Calculated properties

1. CdZnTe2 in R3m, +4.5% shear strain between [1-100] and [0001]: r2SCAN calculated band gap Eg 1.19 eV